r²SCAN gives Ca3LaZn8 (P3m1) a permittivity at 633 nm (ε1) of -13 and a permittivity at 633 nm (ε2) of 19.

r²SCAN predicts that Ta2WCr (Fm-3m) has a reflectance (450 nm) of 53 %, a reflectance (550 nm) of 53 %, a reflectance (633 nm) of 52 % and a reflectance (650 nm) of 52 %.

r²SCAN shifted to the HSE06 gap predicts that F8K2Zn3 (C2/m) has an onset of direct absorption at 1 per μm of 7.59 eV, a calculated onset above band gap of 0.90 eV, an onset of direct absorption at 10 per μm of 8.54 eV, a direct absorption at 589 nm of 0.00 per μm and an efficiency of an ideal solar cell 0.5 μm thick by direct absorption of 0.0 %.

r²SCAN+U gives KCeP4O12 (P21/c) a magnetisation of 0.046 T.

r²SCAN+U gives Bi3MnO6 (Cmc21) a nearest neighbours (Mn–O) of 1.86 Å and a nearest neighbours (Bi–O) of 2.16 Å.

r²SCAN predicts that Hf2ZrSb (Cmcm) has a permittivity at 633 nm (ε1) of -1.5 and a permittivity at 633 nm (ε2) of 25.

r²SCAN gives Cu14MgNi (Amm2) a plasma frequency of 5.94 eV, a rms Fermi velocity of 7.29 ×10⁵ m/s, a resistivity times mean free path of 11.1 ×10⁻¹⁶ Ω m², a lowest plasma frequency of 5.16 eV, a highest plasma frequency of 6.38 eV and a resistivity times mean free path along best axis of 9.70 ×10⁻¹⁶ Ω m².

r²SCAN+rVV10 gives I6Na3Tm (C2) a mean Bader basin volume (Na) of 10.0 Å³, a mean Bader basin volume (Tm) of 15.9 Å³ and a mean Bader basin volume (I) of 53.3 Å³.